Computed values

a mean-field microkinetic model on rev-vdW-DF2 (worse than guessing on published processes) gives Ir deposited on Ir(111) by thermal ALD with alternating Ir(MeCp)(CHD) and H2O2 pulses (doses: 10 Pa for 2 s then 100 Pa for 10 s, with 5 s purges, chd: 1,3-cyclohexadiene) (remark: this model missed its lab check; the model has no sink for the precursor's carbon, so any that stays limits growth; etching; that may be false, as this functional puts deposition too far uphill; the outcome rests on a by-product's vapour pressure, which is very unsure; etching may be this functional's error) a net Ir GPC at 400 °C of -5.0 atoms/nm².